Computed values

At the LAK on r2SCAN geometries level, carbon-doped c-BN (F-43m) (C on 1.56% of B sites, 1.3×10²¹ C atoms per cm³) (ordered neutral dopants, r2SCAN lattice parameters of the pristine host, site symmetry 3m, spin-orbit coupling neglected) (remark: not checked against measurements) shows a C share of the CB edge of 5.1 % and a CBM exchange splitting ΔE_ex (minority − majority) of -0.145 eV.
At the TASK on r2SCAN geometries level, bulk AlN (P63mc) in which carbon occupies 2.78% of the aluminum positions (impurity density 1.3×10²¹ cm⁻³) (periodic neutral doping, host r2SCAN lattice, single mirror plane at the site, without spin-orbit coupling) (remark: not checked against measurements) shows a C share of the CB edge of 10 % and a CBM exchange splitting ΔE_ex (minority − majority) of 0.258 eV.